First-principles data

| Crystal | System | Method | Remark | Result |
|---|---|---|---|---|
| W(110) (clean) vs. a-SiO2 (4.1 OH nm⁻²) | initial uptake of methoxo(methyl)bis(methylcyclopentadienyl)hafnium after the inhibitor acetylacetone (enol) (100 Pa; a full layer wherever it stays), precursor supplied at 10 Pa | transition-state theory on optB88-vdW//r2SCAN+rVV10 (no better than guessing on published processes) | r2SCAN+rVV10 missed its lab check on sticking probabilities; first steps on ideal surfaces, not a film's selectivity; one patch of a glass that a learned potential made; the reference surface relaxed to a lower form; the slab has a lower form; this approach missed its lab check on selectivity; uptake on W(110) may be too high | log10 of the uptake rate ratio of W(110) to SiO2 at 150 °C -18.2; log10 of the uptake rate ratio of W(110) to SiO2 at 250 °C -16.3; log10 of the uptake rate ratio of W(110) to SiO2 at 350 °C -14.9 |
| a-Al2O3 slab with 7.2 surface OH per nm² | reaction O-H* + GeCl4 → O-GeCl3* + HCl, 1.11 nm² periodic slab model | r2SCAN+rVV10 | one patch of a glass that a learned potential made; the slab has a lower form | Ge-O distance of the bond formed in the reaction, in the product geometry 1.70 angstrom |